monoclinic Y₅ZrSb₆ [C2/m] | HSEsol | calculated electronic band gap: 0.00 eV
rhombohedral Li₂CaAg₂P₂ (10-11) [R-3m], 3.6 Å slab | r2SCAN+D4+SOC | VBM depth below vacuum: 3.07 eV
NbPtS2Se2 [Pm], sheet, 3 layers | optB88-vdW | mean density of states in a window of roughly ±0.2 eV centred on EF: 0.544 states/eV per atom
MgTiPdIn [P4mm], Co substituting for Pd, 12.5% Co | BEEF-vdW | mean density of states in a window of roughly ±0.4 eV centred on EF: 0.809 states/eV per atom
rhombohedral NbSe₂H [R3m] | GW (G₀W₀@r2SCAN) | calculated electronic band gap: 2.15 eV
monoclinic Pb₅CdS₆ [C2/m] | GGA-PBEsol | ΔEf: -0.55 eV atom⁻¹
triclinic Cd₃Hg₂ZnTe₆ [P1], Bi incorporated on the Te sublattice (Bi_Te) (site 6 of 6), site fraction 1/18 | GGA-PBEsol | substitution energy: 1.69 eV
Ba2AuP [R-3m], neutral P vacancy, 28-atom cell | HSE (remark: doubtful: the moment doesn't fit the electron count, so bands are partly filled on this k-mesh) | calculated max. energy gap near EF: 0.566 eV | calculated energy gap between occupied and unoccupied states: 0.000 eV | M_tot per cell: 1.25 Bohr magnetons | highest spin magnetic moment among all atomic sites: 0.012 Bohr magnetons